Calculated properties

Calculations on the (104) surface of Fe3CoAl4 (space group P4/mmm) (ending in Fe3CoAl4 over Fe3CoAl4) with r2SCAN yield a work function of 4.59 eV.

Calculations on a (0 0 1)-oriented surface of AuPd5Ge (space group No. 123) (top layer 2 Pd, then Ge) with r2SCAN yield a work function of 4.85 eV.